First-principles data

hydrogen atom bound to the bare rhodium(111) surface, coverage of 1.01 × 10¹⁴ cm⁻² by RPBE -> minimum H-Rh distance between adsorbate H and surface Rh 1.85 Å